DFT results

At the r2SCAN+U level, NiBF6 in R-3m shows an energy of formation of -2.29 eV/atom.

At the r2SCAN+rVV10 level, In2FeSiSe6 in C2 shows an energy of formation of -0.54 eV/atom.

According to r2SCAN+rVV10, MoO2F2 in P63 has an energy of formation of -2.41 eV/atom. Measurements on MoO2F2 (phase not stated) find a formation enthalpy of -1200 kJ/mol (298 K).

According to r2SCAN, NbPdO4 in I4_1md has an energy of formation of -1.80 eV/atom.

At the r2SCAN+rVV10 level, Y2CoSe2F4 in Pm shows an energy of formation of -3.12 eV/atom.

According to vdW-DF3-opt2, Ge2As2Te5 in P-3m1 has an energy of formation of -0.04 eV/atom.

According to r2SCAN+rVV10, Cd4Hg3Te6I2 in Cm has an energy of formation of -0.39 eV/atom.

According to r2SCAN, BeCd4O5 in P2_1/c has an energy of formation of -1.57 eV/atom.